DFT results

α-quartz SiO₂, Ptᵢ, charge 0, atom: O with 2 Si at 1.67 to 1.68 Å and 1 Pt at 2.07 Å, 2.1 Å from the defect / PBEsol ΔSCF on r2SCAN geometries (remark: such values missed their lab check) / binding-energy shift of the O 1s photoemission peak from its position in the defect-free material: 1.14 eV
SiH₂N(C(CH₃)(NCH₃))(CH₃) adsorbed on the Ni termination of δ-Ni₂Si(100) (unit cell with b < a < c) / rev-vdW-DF2 / nearest-neighbour N_ads–Si_surf distance: 1.96 Å / nearest-neighbour Si_ads–Ni_surf distance: 2.20 Å / shortest bond between an Si atom of the adsorbate and an Si atom of the surface: 2.86 Å / nearest-neighbour H_ads–Ni_surf distance: 1.65 Å / longest carbon-nitrogen bond length in the adsorbate: 1.47 Å / r(C–C) within the adsorbate: 1.50 Å
Si(100) 2×1 with both atoms of every dimer bearing one H, etch step (*Ge)(*Si)(*SiH)SiF + HF(g) + H2O(g) → (*Ge)(*Si)SiF2 + *SiH2 + H2O(g) (HF breaking the Si-Si dimer bond, with H2O as the proton's relay; Ge in place of one of the site's Si neighbours), 1.18 nm² cell / RPBE//r2SCAN+rVV10 (remark: r2SCAN+rVV10 missed its lab check on barriers) / barrier height measured from the adsorbed state: 1.44 eV / transition state energy with respect to the separated reactants: 1.14 eV / reverse activation energy from the adsorbed products: 2.03 eV
m-HfO₂, Cuᵢ–N_O, in its lowest form at each charge / HSE (remark: not checked against measurements) / P_min (q = +2, EF at VBM), lowest principal value of the elastic dipole tensor Pij (P > 0 for expansion): 3.4 eV / elastic dipole P_mid (intermediate eigenvalue, positive for outward expansion of the crystal), charge +2, EF = VBM: 10.3 eV / most positive principal value of the elastic dipole tensor for charge state +2, Fermi level pinned at the VBM (positive for an expansive defect): 15.6 eV
theta-Al₂O₃, V_Al, charge -2, spin 1/2, on the Al site with 4 O at a mean 1.77 Å, about Cs symmetry, nucleus: Al with 4 O at 1.75 to 1.77 Å, 4.31 Å from the atom with the most spin, mean of 2 alike / DD-PBE0 on HSE06 geometries / integrated spin magnetization in the atom's Voronoi volume: 0.000 electrons
clean ruthenium (0001) surface, TiCl4 adsorbed on a full inhibitor layer of acetic acid (bound by AcOH → C2H3O2* + ½ H2; 7.6 per nm²), less one molecule per cell,, 1.57 nm² cell / r2SCAN+rVV10 / nearest-neighbour distance from the molecule's Cl to inhibitor H: 2.93 Å / elevation of the precursor's Ti above the highest non-hydrogen atom of the undisturbed layer: 3.7 Å / Bader charge of the adsorbate: -0.40 e
elementary step *SiCl → *Cl + *Si on Rh(111) / harmonic transition-state theory on rev-vdW-DF2 (remark: this method missed its lab check on barriers) / log10 kf(200 °C) in s⁻¹: 4.8 / log10 kf(300 °C) in s⁻¹: 6.1 / log10 kf(400 °C) in s⁻¹: 7.1 / base-10 logarithm of the per-site reverse rate constant in s⁻¹ at 300 °C and unit coverages: 7.0
fluorine substituting for oxygen in amorphous indium gallium zinc oxide (In:Ga:Zn = 2:1:3), at an O site originally bonded to Zn at 1.98 Å, Zn at 2.08 Å, In at 2.17 Å, In at 2.22 Å, Fermi level at the conduction band minimum, against ½F2 and ½O2 / HISS (remark: a learned potential made the glass; not checked against measurements; one site in one model) / E_f (q = +1): -0.77 eV
the gas-phase reaction HfCl3(NHMe) → HfCl3 + NHMe / ωB97M-V//PBE0-D3(BJ) (remark: not checked against measurements) / BDE at 298 K: 419.3 kJ/mol / G(products) − G(reactants) at 298 K and 1 bar: 370 kJ/mol / G(products) − G(reactants) at 500 K and 1 bar: 335 kJ/mol / G(products) − G(reactants) at 700 K and 1 bar: 302 kJ/mol
gaseous RhCl2⁻, anion of: rhodium dichloride / ωB97M-V//ωB97X-D3(BJ) / 2S+1 (ground state): 3
Cu2O(100) with 5.6 bridging OH per nm² (a model of copper's native oxide), MoCl5 adsorbed on a full inhibitor layer of (dimethylamino)trimethylsilane (bound by SiMe3(NMe2) + H* → SiC3H9* + C2H7N; 2.8 per nm²), less one molecule per cell,, 1.43 nm² cell, gas at 10 Pa / transition-state theory on optB88-vdW//r2SCAN+rVV10 (remark: not checked against measurements; with estimated vibrations) / log10(equilibrium coverage) of the molecularly adsorbed species at 400 °C, as a fraction of sites and with reactions neglected: 0.0
C dangling bond back-bonded to three Si atoms near the Al₂O₃/4H-SiC(0001) interface, 1.0 Å into the 4H-SiC from interface 2, the C face, (000-1), of 4H-SiC against Al2O3, total charge +1, reaction: C-H → bare C + H in a nearby bond / r2SCAN + harmonic transition-state theory (remark: one path at one site in one model; only H's modes are counted; no tunnelling; the same calculation in HSE06 missed its lab check) / forward kinetic isotope effect, kH/kD, at 125 °C: 3.8 / forward kinetic isotope effect, kH/kD, at 400 °C: 2.3
amorphous InGaZnO4 (cooled at 3 K/ps), Zn atom (bonded to 5 O; 3.44 Å from the defect) at interstitial H (charge +1; as a hydroxyl; nearest metals Zn at 2.3 Å, Ga at 2.4 Å, Zn at 2.4 Å, In at 2.6 Å and Zn at 2.7 Å) / r²SCAN (remark: such values missed their lab check; a learned potential made the glass) / zinc-67 quadrupolar coupling C_Q: 26.9 MHz / quadrupolar asymmetry: 0.24
gas-phase reaction In(NEtMe)3 → In(NHMe)(NEtMe)2 + C2H4 / ωB97M-V//PBE0-D3(BJ) (remark: not checked against measurements) / enthalpy of reaction at 298 K: 79.1 kJ/mol / G(products) − G(reactants) at 298 K and 1 bar: 27 kJ/mol / G(products) − G(reactants) at 500 K and 1 bar: -9 kJ/mol / G(products) − G(reactants) at 700 K and 1 bar: -45 kJ/mol
one Hf atom filling a single Cu vacancy 1.0 Å beneath the Al-terminated (001) facet of CuAl₂ (θ) / r2SCAN+rVV10 on rescaled rev-vdW-DF2 geometries (remark: the same calculation in rev-vdW-DF2 missed its lab check on pure metals; a whole plane shifted sideways, so it may depend on the slab's size) / substitution energy E_sub (Hf on the Cu site, elemental solid reference states): 0.77 eV
monoclinic ZrO2 (space group P21/c), vanadium (V, which isn't a vacancy) on Zr's site / r2SCAN with HSE06 band edges (remark: such peaks were too low in GaN; this method missed its lab check on levels) / PL band maximum ħω_max for radiative capture of a VBM hole in charge state -1: 1.91 eV